{"compound": "Yb3Co", "space_group": "Pnma", "system": "(100) surface, 3.6 Å film", "method": "r²SCAN", "maximum local spin moment [μB]": 1.442}